Q: What does r2SCAN+rVV10 give for R-type 2L-MoS2 in a sliding-induced stacking transition from AbA BcB to AbA CaC (P⊥ = 4 GPa, sites bottom → top, anions uppercase) (remark: not checked against measurements)?
A: The Frenkel-Kontorova shear soliton energy is 1.433 eV/nm, the tensile DW energy (FK model) is 2.339 eV/nm and the domain wall (DW) width (tensile type, Frenkel-Kontorova estimate) is 4.28 nm.